InAl3S4 (space group P63mc, No. 186) by rVV10 -> reciprocal of the direction-averaged inverse hole effective mass 0.539 m_0, Hill shear modulus 19.14 GPa, E_VRH 48.51 GPa, elastic constant C11 98.39 GPa, elastic constant C12 30.00 GPa
CsRbY2Se4 (space group P-6m2) by PBEsol -> reciprocal of the direction-averaged inverse hole effective mass 0.546 m_0, Hill shear modulus 23.23 GPa, E_VRH 58.08 GPa, elastic constant C11 68.32 GPa, elastic constant C12 24.01 GPa
Sc2InAlN4 (space group P2/m, No. 10) by MN15-L (remark: doubtful) -> reciprocal of the direction-averaged inverse hole effective mass 0.475 m_0
TaSbO5 (space group P4/nmm, No. 129) by r2SCAN (remark: doubtful) -> reciprocal of the direction-averaged inverse hole effective mass 2.193 m_0
AgGa4AlSe8 (space group P-42m, No. 111) by r2SCAN -> reciprocal of the direction-averaged inverse hole effective mass 0.887 m_0
Li2SiSSe2 (space group Cmc21) by optB88-vdW -> reciprocal of the direction-averaged inverse hole effective mass 0.915 m_0
Cd6ZnSe7 (space group R3m, No. 160) by PBEsol -> reciprocal of the direction-averaged inverse hole effective mass 0.152 m_0, Hill shear modulus 16.38 GPa, E_VRH 44.55 GPa, elastic constant C11 78.41 GPa, elastic constant C12 41.08 GPa
ZnSnF6 (space group P312, No. 149) by PBEsol (remark: doubtful: two programs disagree under PBEsol) -> reciprocal of the direction-averaged inverse hole effective mass 2.401 m_0
RbCdCl3 (space group P63/mmc, No. 194) by rev-vdW-DF2 (remark: doubtful) -> reciprocal of the direction-averaged inverse hole effective mass 1.219 m_0
MgSiO3 (space group Pmma, No. 51) by r²SCAN+D3(BJ) -> reciprocal of the direction-averaged inverse hole effective mass 1.980 m_0, structural energy difference relative to the Cmcm form -102.4 meV per atom
GaVO4 (space group Cmcm, No. 63) by r2SCAN -> reciprocal of the direction-averaged inverse hole effective mass 1.792 m_0
Ag2CoBr4 (space group I-42m, No. 121) by PBEsol+U -> reciprocal of the direction-averaged inverse hole effective mass 0.880 m_0, highest spin moment of any atom 2.590 Bohr magnetons
Hf2TiSe3S3 (space group P1, No. 1) by rVV10 (remark: doubtful: the gap is so narrow that the bands may be inverted) -> reciprocal of the direction-averaged inverse hole effective mass 0.313 m_0
GaAl3As3Sb (space group Amm2, No. 38) by r2SCAN -> reciprocal of the direction-averaged inverse hole effective mass 0.222 m_0
KRbTlI3 (space group C2/c) by optB86b-vdW (remark: doubtful) -> reciprocal of the direction-averaged inverse hole effective mass 1.012 m_0
Hf3TiRh4As4 (space group P-43m, No. 215) by SOGGA11 -> reciprocal of the direction-averaged inverse hole effective mass 0.313 m_0, Hill shear modulus 60.91 GPa, E_VRH 161.8 GPa, highest Γ-point phonon frequency of the simulation cell 254.7 1/cm, mixing energy relative to TiRhAs and HfRhAs in the F-43m structure 5.901 meV per atom, Poisson's ratio νH in the Hill approximation 0.328
LiBaSeH (space group P4/nmm, No. 129) by mBEEF (remark: doubtful) -> reciprocal of the direction-averaged inverse hole effective mass 1.104 m_0
SrCaPb2O6 (space group Pmc21, No. 26) by PBEsol (remark: doubtful) -> reciprocal of the direction-averaged inverse hole effective mass 1.116 m_0
Ca2SbI (space group R-3m, No. 166) by WC -> reciprocal of the direction-averaged inverse hole effective mass 0.470 m_0
In3Al4P4As3 (space group R3m) by r²SCAN+SOC -> reciprocal of the direction-averaged inverse hole effective mass 0.243 m_0
RuBiSe (space group P21/c, No. 14) by PBEsol -> reciprocal of the direction-averaged inverse hole effective mass 0.537 m_0, Hill shear modulus 73.10 GPa, E_VRH 183.2 GPa, Poisson's ratio νH in the Hill approximation 0.253, longitudinal wave velocity of the polycrystalline aggregate 4.612 km/s
Sn4PbTe5 (space group I4, No. 79) by HSE06 -> reciprocal of the direction-averaged inverse hole effective mass 0.051 m_0
Sn4S3O3 (space group Cm, No. 8) by HLE17 (remark: doubtful) -> reciprocal of the direction-averaged inverse hole effective mass 1.274 m_0
MgBeHg2Te4 (space group I-42m, No. 121) by r2SCAN -> reciprocal of the direction-averaged inverse hole effective mass 0.199 m_0
Fr2KInH2F4 (space group I4/mmm, No. 139) by r2SCAN (remark: doubtful) -> reciprocal of the direction-averaged inverse hole effective mass 5.058 m_0
PbB2HfO6 (space group R-3, No. 148) by MS-B86bl -> reciprocal of the direction-averaged inverse hole effective mass 1.742 m_0
Sc3Bi2AgSe8 (space group R3m, No. 160) by r2SCAN -> reciprocal of the direction-averaged inverse hole effective mass 0.667 m_0
VInBiF6 (space group P3, No. 143) by LDA (remark: doubtful) -> reciprocal of the direction-averaged inverse hole effective mass 4.992 m_0
KBr2Cl (space group R-3m, No. 166) by LDA -> reciprocal of the direction-averaged inverse hole effective mass 1.668 m_0, highest Γ-point phonon frequency of the simulation cell 221.5 1/cm, mixing energy relative to KBr3 and KCl3 in the R-3m structure 62.17 meV per atom
Al2GaPO7 (space group Cm, No. 8) by r²SCAN+D4 (remark: doubtful) -> reciprocal of the direction-averaged inverse hole effective mass 3.466 m_0
Zn2HgO3 (space group R-3m) by PBEsol (remark: doubtful) -> reciprocal of the direction-averaged inverse hole effective mass 1.044 m_0
Ge6SiO8 (space group F-43m, No. 216) by optB86b-vdW+U (remark: doubtful) -> reciprocal of the direction-averaged inverse hole effective mass 4.151 m_0